Calculations on [GeCl3]⁻(aq) (trigonal pyramid, spin singlet) with B3LYP-D4/C-PCM with no outer waters yield a ZPVE of 6.9 kJ mol⁻¹ and a CN_Ge of 3.